formula; space group; case; functional; remark; result
[Sn(OH)4(H2O)2] in aqueous solution; -; octahedral, singlet; B3LYP-D4/C-PCM with 12 explicit outer waters; -; "mean tin–oxygen distance for coordinated OH⁻ 2.057 Å; mean Sn–O(water) bond distance 2.183 Å; mean H-bond count with outer waters (solute as donor) 7.3; mean H-bond count with outer waters (solute as acceptor) 7.7"
hydroxylated (111)-oriented MgO slab with 13.1 bridged OH groups per nm²; -; "surface O atom (bonded to H and 3 Mg, and to Hf of the adsorbate; donating an H bond to Cl; 0.2 Å above the adsorbate-free surface's top heavy atom; one of 3 alike) beside intact adsorbed HfCl4, coverage 1.09 per nm²"; r2SCAN+rVV10; -; "bonded O–H distance 0.97 Å; shortest O–Mg bond length 2.08 Å; length of the longest oxygen–magnesium bond 2.31 Å; O–Hf bond length to the adsorbate 2.27 Å; H-to-acceptor separation in the H bond donated to chlorine 2.21 Å"
the reaction Ni(cyclo[C(CHCH3)CHCHCHCH])(EtCp)* → Ni(EtCp)* + cyclo[C(CHCH3)CHCHCHCH]* on Al/Ni-terminated NiAl(110); -; -; r2SCAN+rVV10//rev-vdW-DF2; this method puts whole depositions too far uphill; reaction energy with each species adsorbed separately -1.12 eV
reaction Al(C2H5)3* → Al(C2H5)2* + C2H5* on Al-terminated θ-CuAl2(001) precovered with 2.2 dmap per nm²; -; 1.83 nm² cell, dmap: 1-dimethylamino-2-propoxide; harmonic transition-state theory on r2SCAN+rVV10//rev-vdW-DF2; "the same calculation in rev-vdW-DF2 missed its lab check on clean surfaces' barriers; the surface itself rearranges; it may split as it lands; the layer rearranges into a higher form than its reference, and a lower one may exist; may be too fast, as any rise to the separated fragments isn't counted"; "lg(k_fwd/s⁻¹) at 200 °C -2.9; lg(k_fwd/s⁻¹) at 300 °C -0.3; lg(k_fwd/s⁻¹) at 400 °C 1.4"
SiFI(ads) on Si-terminated MoSi2(112), tetragonal phase; -; -; optB88-vdW//rev-vdW-DF2; "the same calculation in rev-vdW-DF2 missed its lab check; some starts fell apart, so it may be short-lived"; formation energy with HF(g), SiH4(g), HI(g) and H2(g) as reference species -2.68 eV
low-density a-InGaZnO4 (ρ = 5.24 g/cm³); -; "O atom (bonded to 1 In, 1 Ga and 1 Zn; 3.62 Å from the defect) at an O vacancy holding two H (charge 0; as two H on metals; the missing O was bonded to 2 In and 2 Zn; nearest metals Zn at 2.1 Å, In at 2.2 Å, Zn at 2.6 Å, In at 3.2 Å and Ga at 3.4 Å)"; HSE06 on r2SCAN geometries; "such values missed their lab check; a learned potential made the glass; includes a lasting rearrangement of the glass"; C_Q(¹⁷O) 5.97 MHz
amorphous SiO2 with 4.1 OH per nm²; -; "O atom (in C3H7AlO; bonded to C and Al; accepting an H bond from O) of the adsorbed product of the step O-H* + O-AlMe(OiPr)* → (O)2Al(OiPr)* + CH4 (earlier: AlMe2(OiPr) monomer binds at O-H and loses Me as CH4), coverage 0.69 per nm²"; r2SCAN+rVV10; "one small patch, and a learned potential made the glass; the surface is metastable, as it has a lower form; the product may have lower forms"; "bonded O–C distance 1.43 Å; bonded O–Al distance 1.71 Å; H-bond distance as acceptor, measured to the H on the donor O 1.85 Å; height z (z = 0 at the top heavy atom of the adsorbate-free surface) 1.4 Å"
the gas-phase ion-pair formation e⁻ + OsO2F → OsOF⁺ + O⁻ + e⁻; -; -; CCSD(T)//ωB97X-D3(BJ); "not checked against measurements; some of this molecule's thresholds have a large triples correction; a ground state's spin is unsure"; thermochemical threshold at 0 K 14.24 eV
bare (111) face of copper; -; reaction Ru(EtCp)(dmpd) → Ru(dmpd)* + EtCp* (Ru(EtCp)(dmpd) = (2,4-dimethylpentadienyl)(ethylcyclopentadienyl)ruthenium), 0.88 nm² cell, gas at 10 Pa; transition-state theory on r2SCAN+rVV10; "this method missed its lab check on sticking probabilities; crowded by its periodic images; the product can fall back, so it assumes a further step that takes 1 s; the saddle covers only part of the step; with estimated vibrations"; "log₁₀ of the net reaction rate per surface site (s⁻¹) at 150 °C, side reactions ignored -3.1; log₁₀ of the net reaction rate per surface site (s⁻¹) at 250 °C, side reactions ignored -5.0; log₁₀ of the net reaction rate per surface site (s⁻¹) at 350 °C, side reactions ignored -6.5; log₁₀ of the net reaction rate per surface site (s⁻¹) at 450 °C, side reactions ignored -7.6"
GaAs (F-43m) with Cd on 3.12% of the Ga sites (6.9×10²⁰ cm⁻³); -; periodic array of neutral dopants, at the undoped r2SCAN lattice, no spin-orbit coupling; LAK on r2SCAN geometries; not checked against measurements; "E_VBM − EF (pristine host, rigid bands, equal hole concentration) 0.222 eV; DOS at the Fermi level in the rigid-band approximation (undoped host, same hole density) 4.9e+21 per eV per cm³"
gas-phase reaction SbH2F → SbH + HF; -; -; transition-state theory on PBE0-D3(BJ); "not checked against measurements; the products need a change of spin"; "log10 of the high-pressure-limit rate constant in s⁻¹ at 200 °C -10.6; log10 of the high-pressure-limit rate constant in s⁻¹ at 300 °C -6.4; log10 of the high-pressure-limit rate constant in s⁻¹ at 400 °C -3.4"
HF-induced splitting of ScF2(H2O)-OSc(OH)2(H2O) (Sc2O3 model cluster) at its Sc–O bond with H3O⁺ as co-reactant under aqueous conditions; -; 3 further explicit waters, etchant at 1 mol/L, its parts already together, a path on which the metal first binds the new group; B3LYP-D4/C-PCM; "this method missed its lab check; the metal has fewer neighbors than in many solids, so may react far more easily than its film; the metal may hold too few waters; ωB97M-V's barriers on metals are below measured ones; forms with a further bridge, which can be much lower, were left out"; free-energy increase ΔG at 25 °C between the two states identified by ωB97M-V as setting the barrier 41.2 kJ mol⁻¹
pseudomorphic Re on clean ZrN(100); -; -; GGA-PBEsol; the same calculation in r2SCAN+rVV10 missed its lab check on wetting; "film growth energy per atom for ML 1 with unstrained bulk metal as the reference (negative sign = wetting) 2.85 eV; energy cost per atom of growing monolayer 2 from strain-free bulk metal -1.00 eV; energy cost per atom of growing monolayer 3 from strain-free bulk metal 0.60 eV; areal energy cost of depositing the first monolayer from the bulk metal (negative if favorable) 4.36 J/m²; −E_ads per atom for the first monolayer, relative to free atoms (positive = bound) 5.94 eV"
chain-C6 adsorbed on Si-terminated IrSi(011) (axes b < a < c); -; chain-C6: a chain of bare carbon atoms; rev-vdW-DF2; this method missed its lab check; ΔE_form (ref. CH4(g) and H2(g)) 11.98 eV
zinc-blende boron phosphide; F-43m; interstitial lithium atom (Li_i), charge +1, no free-carrier scattering, 1e20 defects/cm³; r2SCAN + T-matrix and Boltzmann transport; this method missed its lab check on dopants that give free carriers; "avg. phonon-defect scattering rate (ΔIFC only, f = 1.5 THz) 0.0060 ns⁻¹; avg. phonon-defect scattering rate (ΔIFC only, f = 2 THz) 0.019 ns⁻¹; avg. phonon-defect scattering rate (ΔIFC only, f = 3 THz) 0.11 ns⁻¹; avg. phonon-defect scattering rate (ΔIFC only, f = 4 THz) 0.37 ns⁻¹; avg. phonon-defect scattering rate (ΔIFC only, f = 6 THz) 3.2 ns⁻¹; avg. phonon-defect scattering rate (ΔIFC only, f = 8 THz) 25 ns⁻¹"
bare anatase TiO2(101); -; reaction Ti* + 2 AlCl3(g) → [2 Al in Ti's place, with 2 Cl adsorbed]* + TiCl4(g) at a top Ti atom (originally bonded to 5 O), 1.55 nm² cell; rev-vdW-DF2//r2SCAN+rVV10; not checked against measurements; energy of reaction for the conversion -3.18 eV
O-atom loss on electron ionization of gaseous Ti(O)H (products: TiH⁺ + O + 2 e⁻); -; -; PBE0-D3(BJ)//ωB97X-D3(BJ); not checked against measurements; thermochemical threshold at 0 K 13.45 eV
LiNbO3-type lithium tantalate; -; silicon substitutional on oxygen (Si_O); HSE; -; "dNN(Si–O) at q = +6 1.79 Å; Si dopant offset from the lattice site at q = +6 3.26 Å; dNN(Si–O) at q = +4 1.82 Å; Si dopant offset from the lattice site at q = +4 2.02 Å; dNN(Si–O) at q = +2 1.70 Å; Si dopant offset from the lattice site at q = +2 1.07 Å"
interstitial H in amorphous Ga-Zn oxide (Ga:Zn = 1:5); -; -; HSE; "a learned potential made the glass; not checked against measurements; the RPA puts such levels lower in energy"; standard deviation of ε(+1/-1) across sites (hydride only for q = -1) 0.21 eV
SiCl2 adsorbed on Si-terminated C49-TiSi2(021) (axes a < c < b); -; -; r2SCAN+rVV10//rev-vdW-DF2; the same calculation in rev-vdW-DF2 missed its lab check on binding energies; "ΔG_ads (harmonic approximation, 200 °C, 10 Pa) -1.22 eV; ΔG_ads (harmonic approximation, 300 °C, 10 Pa) -0.97 eV; ΔG_ads (harmonic approximation, 400 °C, 10 Pa) -0.71 eV"
Cl-covered Si0.5Ge0.5(100)-(2×1) in which both atoms of every dimer carry one Cl each; -; Ge2H6 adsorbed, 1.22 nm² cell; optB88-vdW//r2SCAN+rVV10; "not checked against measurements; a lower, reacted state exists; one random arrangement of the alloy"; non-dissociative adsorption energy (negative if bound) -0.34 eV
β-ZrF4(100); -; reaction Zr(C2H5)2* + 2 F* → Zr vacancy + ZrF2(C2H5)2(g) at a top Zr atom (originally bonded to 6 F), 1.54 nm² cell; rev-vdW-DF2//r2SCAN+rVV10; not checked against measurements; energy to desorb the etch product 2.56 eV
bare (0001) face of ruthenium; -; "reaction [C4H9S]* + TiCl4 → Cl* + [C4H9S]TiCl3 at a full inhibitor layer of butanethiol (bound by BuSH → C4H9S* + ½ H2; 5.7 per nm²), less one molecule per cell,, 1.57 nm² cell"; r2SCAN+rVV10; "not checked against measurements; the separated products may be too high"; overall energy change of reaction from isolated reactants to isolated products 1.27 eV
gas-phase formation of Rh(C2H5)(CO)2 and Zn(CH2CHCH2)(C2H5) from Rh(CH2CHCH2)(CO)2 and Zn(C2H5)2 via ligand exchange; -; -; PW6B95-D3(BJ) on a saddle from the learned potential OrbMol-v2; "not checked against measurements; DFT didn't confirm this saddle"; electronic energy change from the separated reactants to the transition structure on the singlet potential energy surface 12.8 kJ mol⁻¹
gaseous BH2(OSiMe3); -; name: (trimethylsiloxy)borane; PBE0-D3(BJ)//ωB97X-D3(BJ); not checked against measurements; "vertical ionisation energy (VIE) 9.92 eV; adiabatic IP 9.33 eV"
polar orthorhombic (Pca21) HfO2 with Be on 9.38% of the cation sites and compensating vacancies on 4.69% of the O sites; -; stress-free, one quasi-random Hf29Be3O61 cell, lowest unconstrained path found for polarization reversal in 32 formula units; r2SCAN+rVV10; "the polar phase is strongly distorted; a more distorted form of the stress-free polar phase is lower"; "volume per cation at the transition state 32.95 Å3; calculated band-gap energy (at the transition state) 4.1 eV"
ZrO2:La (12.5 cat%) in the monoclinic P21/c phase with compensating V_O on 3.12% of sites; -; clamped to the polar phase's (111) plane at +2% biaxial strain, in its own lowest orientation, one quasi-random Zr28La4O62 cell; r2SCAN+rVV10; not checked against measurements; "tr(ε^S)/3 (static, relative) 22.7; out-of-plane static permittivity at fixed strain, long axis about 55° and twofold axis about 55° from the film normal, with the normal inside the obtuse monoclinic angle 22.8; average high-frequency dielectric constant ε∞ 4.90; smallest principal value of εr^S (static) 20.5; intermediate principal low-frequency dielectric constant at constant strain, ionic plus electronic 22.7; highest principal static k value at fixed strain 24.8"
the reaction Si3H8* + Cl* → SiH3SiH2SiH2* + HCl* on Ni/Si-terminated NiSi(111); -; -; r2SCAN+rVV10//rev-vdW-DF2; the same calculation in rev-vdW-DF2 missed its lab check; activation barrier with respect to the separately adsorbed reactants 1.30 eV
AsH3 adsorbate on the clean (0001) surface of cobalt; -; coverage 1.19 per nm², intact; rev-vdW-DF2; "the same calculation in r2SCAN+rVV10 missed its lab check; at best metastable, as a reacted form is lower in r2SCAN+rVV10"; ΔE_ads (negative means binding) -0.96 eV
reaction Ru(acac)2(CO)2* → Ru(CH3C(O)CC(CH3)O)(acac)(CO)2* + H* on Al-terminated RuAl(100) precovered with 1.9 acac per nm²; -; 1.61 nm² cell, acac: acetylacetonate; optB88-vdW//rev-vdW-DF2; "the same calculation in rev-vdW-DF2 missed its lab check on clean surfaces' barriers; the barrier may be too high, as the path starts above the reactants' lowest state; the clean surface was searched harder than the layer"; transition-state destabilization relative to the clean surface, both energies referenced to the gas (positive = less stable) 0.65 eV
yttrium-doped wurtzite Al0.83Sc0.17N (12.5% of cation sites); -; stress-free, one quasi-random Al34Sc8Y6N48 cell, single domain; HSE; the same calculation in r2SCAN+rVV10 missed its lab check; "d33 17.6 pm/V; d31 -6.7 pm/V; d15 -3.0 pm/V; d33,f (clamped film, along c) 10.07 pm/V"
polar orthorhombic (Pca21) HfO2 with Ca on 3.12% of the cation sites and compensating vacancies on 1.56% of the O sites; -; (001) film at +2% biaxial strain, one quasi-random Hf31CaO63 cell; HSE06 on r2SCAN+rVV10 geometries; not checked against measurements; calculated band-gap energy (counting any defect levels) 5.2 eV